Computed values

compound; space group; functional; remark; enthalpy of formation [eV atom⁻¹]
Cl4Hf2STe3; Cm; r²SCAN+D3(BJ); -; -1.40
CaHfO8Sr5; Immm; r²SCAN; -; -3.25
AlBi2LaO6; R3; MACE-MPA-0 (machine-learned potential); -; -2.26
CsNaS2Zn; C2/c; HSE06; -; -1.13
K2MnCl4Br2; I4/mmm; MACE-MPA-0 (machine-learned potential); -; -1.47
Fe3Pt; P63/mmc; HSE06; doubtful: it includes the strain energy of another functional's geometry; -0.27
SnSr2Te3; C2/c; HSE06; -; -1.36
BiCa2Pb2SSb; I4mm; r²SCAN; -; -0.77
Al2Ba2CaP4; C2/m; HSE06; -; -1.12
F6OsRb2; Fm-3m; SevenNet-l3i5 (machine-learned potential); -; -2.34
LaIrRhO6; P312; SOGGA; not the ground state; -1.52
In7Sn5; Pmm2; HSE06; -; 0.07